Simulation summary

Crystal & Space group & Case & Functional & Remark & Result \\
\hline
ligand redistribution GaHF$_2$(g) + SiH$_4$(g) → GaH$_2$F(g) + SiH$_3$F(g) & - & - & r2SCAN-D4//ωB97X-D3(BJ) & not checked against measurements & singlet TS enthalpy relative to isolated reactants (T = 298 K) 11.6 kJ mol⁻¹ \\
HfSiO4 & I41/amd & Ti on Hf's site next to a vacancy of Si, charge -3, spin 1/2, about Cs symmetry, nucleus: Hf with 8 O at 1.92 to 2.36 Å, 4.5 Å from the atom with the most spin & PBEsol on HSE06 geometries & the isotropic part lacks core polarization & isotropic hyperfine coupling constant of ¹⁷⁷Hf 12.9 MHz; axial part (A∥ − A$_{iso}$)/2 of the ¹⁷⁷Hf hyperfine tensor 1.67 MHz \\
interstitial W in amorphous HfAl$_2$O$_5$ & - & averaged over cells with only the lowest-energy site of each counted & PBEsol on r2SCAN geometries & not checked against measurements; a learned potential made the glass & (5+/4+) thermodynamic transition level above the valence band edge 1.22 eV; (4+/3+) thermodynamic transition level above the valence band edge 2.42 eV; (3+/2+) thermodynamic transition level above the valence band edge 2.69 eV; (2+/0) thermodynamic transition level above the valence band edge 2.80 eV \\
amorphous phase of Ta$_3$N$_5$ & - & reaction Ta-N + CH3OH → Ta-OCH3 + H-N of one molecule with one Ta-N bond, for cleavage of one 1.98 Å bond selected for a low transition-state energy, where the attacked Ta has 5 N neighbors and the departing N has 3 Ta neighbors, with angles of 95° and 159° to the bond at that N & r2SCAN+rVV10 & this method missed its lab check on reaction energies; a learned potential made the glass; the search is unsure in glasses with a metal; the attacked bond doesn't fully break & ΔG$_{rxn}$ (25 °C, each gas at 1 bar) 1.20 eV; ΔG$_{rxn}$ (400 °C, each gas at 1 bar) 1.95 eV; ΔG$_{rxn}$ (900 °C, each gas at 1 bar) 2.91 eV \\
AsIn & F$\bar{4}$3m & under equibiaxial tensile strain in the (100) plane, relaxed along the normal & RPBE & not checked against measurements & ideal biaxial tensile strength σ$_{id}$ (first peak in true stress) 7.16 GPa; engineering strain at the ideal biaxial strength 20 % \\
chlorine-passivated Si(100)-2×1 surface with one chlorine atom on each dimer atom & - & etch step Cl(g) → Cl (on the site's own Si), with the surface's Ge-Si parted (the first reaction of Cl• near the Si-Si back bond of (*Ge)(*Si)SiCl2; once the site has reacted with 1 Cl2; Ge in place of one of the site's Si neighbours), 1.18 nm² slab model & HSE06-D3(BJ)//r2SCAN+rVV10 with a ωB97M-V cluster correction & r2SCAN+rVV10 missed its lab check on barriers; another bond may react more easily; includes the strain of a crowded layer; its electronic state is in doubt; semilocal DFT tends to lower or remove radicals' barriers; without the halogen atom's spin-orbit coupling & relative TS energy (separated reactants = 0) -0.12 eV \\
SiO$_2$/4H-SiC stack with (0001) and (000-1) interfaces & - & C atom (bonded to 1 N at 1.47 Å and 3 Si at 1.87 to 1.90 Å; bonded to the added N; 0.7 Å into the 4H-SiC from the interface at the C face (000-1) of 4H-SiC) at a C dangling bond (backed by three Si) with added NH2 (charge 0; 0.6 Å into the amorphous SiO2 from the interface at the C face (000-1) of 4H-SiC) in a stack & PBEsol ΔSCF on HSE06 geometries & atoms' shifts narrowly missed their lab check; one small model of the interface & C 1s core-level shift relative to the mean binding energy inside defect-free 4H-SiC 0.95 eV; initial-state term of the C 1s XPS chemical shift, measured from the mean peak position within the 4H-SiC of the defect-free model 0.66 eV; final-state shift ΔE$_{final}$(C 1s) vs. the mean line inside defect-free 4H-SiC 0.29 eV \\
amorphous InGaZnO_x (In/Ga/Zn molar ratio 2/3/1) & - & Ga atom (bonded to 5 O at 1.89 to 2.02 Å), defect-free, melt-quenched sample 3 & HSE06 on r2SCAN geometries & such values missed their lab check; a learned potential made the glass & ⁷¹Ga C_Q 15.3 MHz \\
aqueous-phase hydrolysis of the Si–O linkage in Si(CH$_3$)$_2$(OH)-OH, a cluster mimicking a low-dielectric-constant organosilicate, with the assistance of H$_3$PO$_4$ & - & extra explicit H2O: 3, etchant: 1 mol/L, pathway: direct, no adduct & LC-ωPBE-D3(BJ)/SMD//B3LYP-D4 & this method missed its lab check; the change with temperature is unreliable & log10(k$_{Eyring}$/s⁻¹) per bond at 80 °C with 1 mol/L etchant -1.5; log10(k$_{Eyring}$/s⁻¹) per bond at 160 °C with 1 mol/L etchant -0.5 \\
monoclinic HfO$_2$ & - & Li in an interstitial position complexed with C on the O site, charge 0, spin 1/2, on the O site with 4 Hf at a mean 2.20 Å, about C1 symmetry, nucleus: Li with 4 O at 1.83 to 2.16 Å, 1 C at 2.09 Å and 2 Hf at 2.44 to 2.55 Å, part of the defect, 2.09 Å from the atom with the most spin & DD-PBE0 on HSE06 geometries & - & isotropic HFCC of ⁷Li -3.86 MHz; anisotropic ⁷Li hyperfine constant b (A∥ = a + 2b) 1.71 MHz; ⁷Li quadrupolar coupling constant C$_Q$ 0.16 MHz; Voronoi spin population of the atom -0.001 electrons \\
aqueous cleavage of the Ge-Ge bond of GeH3-GeH3 (a cluster model of germanium) by OH⁻ with N(CH3)4⁺ & - & with 3 extra waters treated explicitly, 1 mol L⁻¹ preassembled etchant, direct pathway involving no adduct & ωB97M-V/C-PCM//B3LYP-D4 & this method missed its lab check & G$_{rel}$ of the reactant complex (RC) at 25 °C, with the infinitely separated reactants set to zero 38.2 kJ mol⁻¹; G$_{TS1}$ − ΣG(isolated reactants) at 25 °C (forming Ge–O and breaking Ge–Ge with H transfer) 72.9 kJ mol⁻¹; intermediate free energy referenced to the free reactants (bond broken, entering group bonded to the centre, 25 °C) 60.8 kJ mol⁻¹; free energy of the product complex with respect to the isolated reactants at 25 °C 32.8 kJ mol⁻¹ \\
the aqueous cleavage of the Ge-O bond of Ge(OH)F2-OSiH3 (a cluster model of SiGe's oxide) by F⁻ & - & 3 further explicit waters, etchant at 1 mol/L, associative path & ωB97M-V/SMD//B3LYP-D4 & this method missed its lab check; the change with temperature is unreliable & maximum Gibbs energy rise from the reactants or any minimum to a later transition state at 80 °C 32.5 kJ mol⁻¹; log10(k$_{Eyring}$/s⁻¹) per bond at 80 °C with 1 mol/L etchant 8.1 \\
Al$_2$Au & Fm$\bar{3}$m & Bi diffusion via vacancies, substitutional on the Al site, paired with V_Al & r2SCAN & not checked against measurements; an upper bound; activation energies built on it missed their lab check & E$_m$ (3D) 1.15 eV; peak energy of the highest impurity–vacancy exchange step, measured from the most strongly bound impurity–vacancy pair 0.94 eV \\
amorphous SiO$_2$ with 4.1×10¹⁴ F atoms/cm² & - & ligand transfer F* + SiCl3(CH3) → Cl* + SiFCl2(CH3), which hands Cl to a top Si atom (originally bonded to 3 O and 1 F), A = 1.45 nm² per surface cell & r2SCAN+rVV10 & this method missed its lab check on barriers; one patch of a glass that a learned potential made; the surface is metastable, as it has a lower form & activation barrier relative to the adsorbed state 1.95 eV; transition-state energy vs. reactants at infinite separation 1.45 eV; reverse barrier from the adsorbed products 1.65 eV; highest overall barrier between any state and a later state, with the desorption step counted 1.95 eV \\
(CH$_3$)$_3$CNH$_2$* → CH$_3$C(CH$_2$)(CH$_3$)NH$_2$* + H* on Ir(111) already carrying 6.8 × 10¹⁴ Cl adatoms/cm² & - & lateral cell area: 1.03 nm² & optB88-vdW//rev-vdW-DF2 & the same calculation in rev-vdW-DF2 missed its lab check on clean surfaces' barriers & energy barrier for the surface reaction from the adsorbed initial state 0.73 eV; ΔE$_{TS}$ relative to the clean surface (gas-phase reference for both) 0.02 eV \\
the aqueous oxidation of the Ge-Si bond of Ge(OH)3-SiH3 (a cluster model of SiGe) by H2O2 with HF & - & 3 further explicit waters, etchant at 1 mol/L, its parts already together, multistep oxidation & ωB97M-V/SMD//B3LYP-D4 & this method missed its lab check; ωB97M-V's barriers for Ge and SiGe are far above those from measured etch rates & gas-phase ΔE$_{el}$ part of the activation Gibbs energy at 25 °C 86.2 kJ mol⁻¹; continuum solvation contribution to the Gibbs energy of activation at 25 °C 12.2 kJ mol⁻¹; ZPE contribution to ΔG‡ at 25 °C -11.3 kJ mol⁻¹; ΔH‡_thermal (25 °C, excl. ZPE) 1.7 kJ mol⁻¹; ΔG‡ − ΔH‡ at 25 °C (entropic term, −TΔS‡) -4.2 kJ mol⁻¹ \\
wurtzite GaN with Li on 8.33% of the cation sites and Ti on 16.7% of the cation sites & - & stress-free, one quasi-random Ga36Ti8Li4N48 cell, single domain & LDA & not checked against measurements & elastic tensor component C$_{11}$ 300 GPa; elastic tensor component C$_{12}$ 131 GPa; elastic tensor component C$_{13}$ 107 GPa; elastic tensor component C$_{33}$ 298 GPa; elastic tensor component C$_{44}$ 78 GPa \\
tetragonal O$_3$SrTi & - & Mg on the Ti site complexed with F on the O site, charge 0, spin 1/2, on the O site with 4 Sr and 2 Ti at a mean 2.49 Å, about C1 symmetry, nucleus: Sr with 11 O at 2.61 to 2.92 Å and 1 F at 2.97 Å, 2.72 Å from the atom with the most spin & HSE06 & this charge is never the stable one; some of the distortion may be the host's own & C$_Q$(⁸⁷Sr) -12.7 MHz; η$_{EFG}$ 0.55; Voronoi spin population of the atom -0.002 electrons; atomic s spin population ρ$_s$ (PAW sphere) -0.002 electrons; N$_d$↑ − N$_d$↓ in the atom's PAW sphere -0.001 electrons \\
a-InZnO (In:Zn = 1:1) & - & Zn atom (bonded to 4 O and 1 H; to 5 O without the defect; 2.21 Å from the defect) at an O vacancy holding two H (charge 0; as two H on metals; the missing O was bonded to 2 In and 2 Zn; nearest metals Zn at 2.0 Å, In at 2.1 Å, Zn at 2.5 Å, In at 2.7 Å and In at 3.4 Å) & HSE06 on r2SCAN geometries & such values missed their lab check; a learned potential made the glass; the structure isn't a minimum in HSE06 & ⁶⁷Zn quadrupolar coupling constant C_Q 21.2 MHz \\
a free-standing (010) film of 6 cation layers cut from monoclinic (P21/c) Hf0.5Zr0.5O2 & - & Hf and Zr in alternate planes, at +3% biaxial strain, bare & r2SCAN+rVV10 & not checked against measurements & effective coordination number in cation layer 1 from the surface, averaged over both faces 5.2; effective coordination number in cation layer 2 from the surface, averaged over both faces 6.4; effective coordination number in cation layer 3 from the surface, averaged over both faces 6.45 \\
β-Ga$_2$O$_3$ & C2/m & vacant O site complexed with a vacant O site, charge +1, spin 1/2, on the O site with 3 Ga at a mean 1.91 Å and the O site with 3 Ga at a mean 1.87 Å, about C1 symmetry, nucleus: Ga with 5 O at 1.90 to 2.03 Å, 3.57 Å from the atom with the most spin & r2SCAN on HSE06 geometries & this charge is never the stable one & ⁶⁹Ga quadrupolar coupling constant C$_Q$ 28.9 MHz; Voronoi spin population of the atom 0.091 electrons \\
Al$_{0.67}$Sc$_{0.33}$N with dual cation substitution by Mg (2.08%) and Si (2.08%) in the layered-hexagonal (h-BN-type) phase, layers held planar & - & cell and ions relaxed to zero stress, single Al$_{30}$Sc$_{16}$SiMgN$_{48}$ SQS cell & r2SCAN & not checked against measurements & energy above the wurtzite phase 85.8 meV per formula unit \\
rutile (O$_2$Ti) & - & Ru on the Ti site, charge -1, spin 1/2, about D2h symmetry, nucleus: Ti with 6 O at 1.94 to 2.01 Å, 3.57 Å from the atom with the most spin, mean of 4 alike & DD-PBE0 on HSE06 geometries & hardly checked against measurements for such a metal & A$_{iso}$(⁴⁷Ti) 0.74 MHz; dipolar hyperfine constant T for ⁴⁷Ti (A∥ = a$_{iso}$ + 2T) 0.20 MHz \\
β-Si3N4(0001) with 6.0 NH2 and 6.0 NH per nm² & - & band of the Ru-C stretch of CH bonded to two C and Ru (2 modes per cell) at the reacting site after the step N-H* + RuCp2 → N-Ru(C5H5)* + CpH, 1.5 nm² cell & HSE06-D3(BJ) & such values missed their lab check in r2SCAN+rVV10; the product may have lower forms; less sure, as it couples to atoms that were held & harmonic freq. (intensity-weighted avg.) 456 cm⁻¹ \\
gas-phase dissociative ionization e⁻ + InMe2(SiCl3) → InMe(SiCl3)⁺ + CH3 + 2 e⁻ & - & - & CCSD(T)//ωB97X-D3(BJ) & not checked against measurements & thermochemical threshold at 0 K 9.02 eV \\
the reaction Rh(CH2CHCH2)(CO)2* → Rh(CH2CHCH)(CO)2* + H* on Si-terminated MnP-type RhSi(011) (axes b < a < c) precovered with 3.8 N(CH3)2 per nm² & - & 1.58 nm² cell & harmonic transition-state theory on RPBE//rev-vdW-DF2 & may be too fast, as any rise to the separated fragments isn't counted; the reactant is unbound in this method, so this means little & log₁₀ of the forward rate constant k$_f$ (s⁻¹) at 200 °C -3.6; log₁₀ of the forward rate constant k$_f$ (s⁻¹) at 300 °C -0.5; log₁₀ of the forward rate constant k$_f$ (s⁻¹) at 400 °C 1.6 \\
a-GaZnO (Ga:Zn = 1:1) & - & O atom (neighbours Ga at 1.87 Å (which has 4 O), Ga at 1.90 Å (3 O), Zn at 2.05 Å (4 O); 2.06 Å from the defect) at an O vacancy (charge 0; the missing O was bonded to 2 Ga and 1 Zn; nearest metals Ga at 1.4 Å, Zn at 1.9 Å, Ga at 2.0 Å, Ga at 3.3 Å and Ga at 3.4 Å), 1 eV line broadening, absolute energy scale set by the measured peak of ZnO & LAK with a full core hole on r2SCAN geometries & not checked against measurements; a learned potential made the glass & oxygen K-edge photoabsorption cross section at peak 1 of 2 1.20 Mb; σ$_{abs}$ at O K-edge peak 2 of 2 0.50 Mb \\
reaction of Ti(OH)$_2$F$_2$ with H$_2$O to form Ti(OH)$_3$F and HF in the gas phase & - & - & transition-state theory with Eckart tunneling on PW6B95-D3(BJ)//ωB97X-D3(BJ) & the same calculation in ωB97M-V missed its lab check on rates & base-10 logarithm of the limiting high-pressure rate constant k$_∞$ in cm³ molecule⁻¹ s⁻¹ at 100 °C -19.9; base-10 logarithm of the limiting high-pressure rate constant k$_∞$ in cm³ molecule⁻¹ s⁻¹ at 200 °C -18.8; base-10 logarithm of the limiting high-pressure rate constant k$_∞$ in cm³ molecule⁻¹ s⁻¹ at 300 °C -18.0; base-10 logarithm of the limiting high-pressure rate constant k$_∞$ in cm³ molecule⁻¹ s⁻¹ at 400 °C -17.4 \\
a-GaZnO (Ga:Zn = 1:5) & - & O atom (neighbours Zn at 1.89 Å (which has 4 O), Ga at 1.90 Å (5 O), Zn at 1.94 Å (4 O); 3.5 Å from the defect) at an O vacancy (charge 0; the missing O was bonded to 1 Ga and 3 Zn; nearest metals Zn at 1.6 Å, Ga at 1.6 Å, Zn at 2.4 Å, Zn at 2.4 Å and Ga at 3.2 Å), 1 eV line broadening, absolute energy scale set by the measured peak of ZnO & r2SCAN with a full core hole & not checked against measurements; a learned potential made the glass & oxygen K-edge photoabsorption cross section at peak 1 of 4 0.89 Mb; σ$_{abs}$ at O K-edge peak 2 of 4 0.86 Mb; peak absorption cross section σ$_{peak}$ at the oxygen K edge (3rd peak out of 4) 0.46 Mb; σ$_{abs}$ at the 4th of 4 O K-edge maxima 0.42 Mb \\
hexagonal close-packed Ti & - & vacancy complexed with substitutional Mn, in the energetically most favorable arrangement on its migration route & RPBE & a rival form or path lies close; the same calculation in PBEsol missed its lab check & trace of the relaxation volume tensor -10.3 Å³ \\
product complex for the gas-phase silylation reaction RhCl3 + SiH2Cl2 → Rh(SiHCl2)Cl2 + HCl & - & multiplicity: singlet & PW6B95-D3(BJ)//ωB97X-D3(BJ) & not checked against measurements; a ground state's spin is unsure & enthalpy relative to the separated reactants at 298 K -161.5 kJ mol⁻¹ \\
ferroelectric LiO$_3$Ta & R3c & Ni on the Li site, Δμ$_i$ = 0 for all elements, relative to the elemental phases & HSE06 & a hybrid suits this metal reservoir poorly; not checked against measurements & formation energy with the Fermi level at midgap 1.14 eV; equilibrium charge state for a mid-gap Fermi level 1 e; formation energy (charge +3, Fermi level at VBM) -3.97 eV; formation energy (charge +2, Fermi level at VBM) -2.80 eV; formation energy (charge +1, Fermi level at VBM) -1.57 eV; formation energy (charge 0, Fermi level at VBM) 3.31 eV \\